Calculations on an O vacancy in a stack of amorphous HfO2 between TiN(001) electrodes (7.2 Å from the electrode's outer plane at interface 2, in the amorphous HfO2, at a site bonded to 3 Hf, 8.6×10¹³ per cm²) with LAK (remark: one site in one model; only metastable here; includes a wider rearrangement of the stack; not checked against measurements) yield a formation energy at the electrode's Fermi level (against O2 molecules) of 6.39 eV, a scavenging energy to move this site's O into the electrode (negative if favourable) (between the electrode's inner atoms) of 8.29 eV, a scavenging energy to move this site's O into the electrode (negative if favourable) (in a vacancy of N that the electrode already has) of 1.87 eV and an energy to move this site's O to the nearer interface (negative if favourable) of 1.44 eV.